First-principles data

Crystal & Space group & System & Method & Result & experiment \\
\hline
B2 KCl & Pm-3m & (110) surface, 10.6 Å film & r2SCAN+D4 & theoretical band-gap energy 5.09 eV & bulk KCl (NaCl type, Fm-3m): band gap 8.5 eV \\
Co2PtNi & Pmmm & - & GGA-PBEsol & lattice parameter along the a axis 2.580 angstrom; lattice constant b 3.585 angstrom; cell length c 5.082 angstrom & - \\
monoclinic PdNi$_{2}$ & #15 & (001) surface plane, 6.3-Å-thick slab & PET-OMat-S (machine-learned potential) & surface energy γ 1.66 J m-2 & - \\
Cs3Rb3Cl3IBr2 & Cmm2 & neutral Cl vacancy (next to 2 Br, 4 Cl, 4 Cs and 4 Rb), 36-atom cell, from the pure elements & GGA-PBEsol & formation energy 4.44 eV & - \\
tetragonal SrCo$_{2}$As$_{2}$ & #139 & neutral vacant Co site (VCo), 25-atom supercell & r²SCAN & average DOS within approximately ±0.4 eV of the Fermi level 0.599 states/eV per atom; spin polarisation of the electronic states near the Fermi level 16.12 %; total spin magnetic moment of the cell 4.998 Bohr magnetons; maximum atom-resolved spin moment 0.787 Bohr magnetons & - \\
C49-TiSi$_{2}$ & - & (001) surface plane, 8.9-Å-thick slab & r2SCAN+rVV10 & work function φ 4.61 eV & TiSi2 (Fddd): work function 4 eV (approximate mid-value of reported values) \\
trigonal WMoN$_{2}$ & #156 & (11$\bar{2}$0) surface plane, 5.6-Å-thick slab & LDA & mean nearest-neighbour distance 2.052 angstrom; distance between the top and bottom atomic planes of the slab 4.027 angstrom; min. internuclear distance 2.028 angstrom & - \\
tetragonal ErRuNiSi$_{2}$ & #119 & - & MACE-MPA-0 (machine-learned potential) & bulk modulus B 149 GPa & - \\